First-principles data

[PBEsol] Ru3Co2Rh3 [Pmm2]: lattice constant a = 2.659 Å, lattice constant b = 4.181 Å, lattice constant c = 9.134 Å, density = 11.94 g/cm³, mean distance to the nearest neighbour = 2.578 Å, shortest distance from Ru to its first shell of neighbours = 2.555 Å
[SevenNet-l3i5 (machine-learned potential)] Na₂InBO₄ [I4̄]: elastic constant C44 = 56.39 GPa, Poisson's ratio (Hill average) = 0.332, longitudinal speed of sound in a polycrystal = 5.569 km/s, transverse speed of sound in a polycrystal = 2.796 km/s, elastic Debye temperature = 404.2 K
[HSEsol] CsIrF₆ [R3̄m], +0.75% [0001] uniaxial strain: largest spin moment on one atom = 1.383 μB
[r²SCAN] HfPd₉Ga₂ [P4/mmm], in the HfPd₉Sn₂ lattice: mean distance to the nearest neighbour = 2.792 Å, mean distance from the Ga site to its 12 nearest neighbours = 2.821 Å
[B1WC] Rn [Im3̄m]: computed band gap = 6.21 eV
[MACE-MPA-0+D3(BJ) (machine-learned potential)] InSbS [C2/m]: bulk modulus = 22 GPa
[r²SCAN] TaMnAl₂ [P4/mmm] (remark: doubtful: it relaxed to a cell whose proportions differ from the given one's by over 8%): computed band gap = 0.00 eV
[r2SCAN+rVV10] MnNb₂S₄Se₂ [P3m1], AFM, alternating (101̄0) planes (remark: doubtful: it includes the strain energy of another functional's geometry): energy relative to the ferromagnetic start = -83.82 meV per Mn atom
[HSE06] AgAl₂S₄ [P4̄2m]: lowest optical phonon at the zone centre (negative if imaginary) = 67.03 cm⁻¹
[r2SCAN+rVV10] PtC [R-3m]: density of states within about 0.2 eV of the Fermi level = 0.388 states/eV per atom, mean Fermi velocity = 7.315 10⁵ m/s
[r2SCAN+D3(BJ)-ATM] Li₃AgI₄ [Amm2] (remark: doubtful: it includes the strain energy of another functional's geometry): energy relative to the I-42m order = 0.458 meV/atom
[MACE-MPA-0 (machine-learned potential)] Ti₇InN₂ [Fm3̄m]: volume = 14.6 Å³ per atom
[LDA+SOC] O [P4₂/mnm], at p = 3 GPa: largest spin moment on one atom = 0.801 μB, largest orbital moment on one atom, in size = 0.001 μB
[PET-OMat-S (machine-learned potential)] W₂Mo₂CrC₅ [Amm2], ε_biax = -3% in the (001) plane: energy relative to the unstrained cell = 49.69 meV/atom, mean in-plane stress, positive in tension = -27.49 GPa
[r2SCAN+D3(BJ)] UO₂Cl₂ [R3̄m]: energy of formation = -2.57 eV per atom [experiment: UO2Cl2 (Pnma): formation enthalpy = -2.5784 eV/atom (298.15 K)]
[r²SCAN] Xe [Im3̄m], +1.2% [001]/[110] shear strain (remark: doubtful): hole mass (harmonic mean over directions) = 2.120 m_e